When tetrakis(dimethylamido)hafnium adsorbed on bare TaN(100) (cubic, distorted) (1.54 nm² cell) is calculated with r2SCAN+rVV10 (remark: a structure isn't fully relaxed; includes a rearrangement of the surface; the ideal slab's distortion is peculiar to this cell), the minimum Hf(molecule)–N(surface) distance is 2.03 Å, the minimum N(molecule)–Ta(surface) distance is 2.22 Å, the maximum relative elongation of the molecule's Hf–N bonds on adsorption is 14 % and the net QTAIM (Bader) charge of the adsorbed species is -0.27 e.